## monoclinic hafnium oxide (P21/c, monoclinic), point defect Ag_Hf, charge -2, spin 1/2, about C1 symmetry, nucleus: Hf with 7 O at 1.97 to 2.25 Å, 3.82 Å from the atom with the most spin
r²SCAN on HSE06 geometries results
integrated spin magnetization in the atom's Voronoi volume: 0.007 electrons

## 4H-silicon carbide, point defect Be_C, 4H polytype, charge -1, spin 1/2, on the quasi-cubic site of C, about Cs symmetry, nucleus: Si with 4 C at 1.89 to 1.91 Å, 3.15 Å from the atom with the most spin
PBEsol on HSE06 geometries results
integrated spin magnetization in the atom's Voronoi volume: 0.005 electrons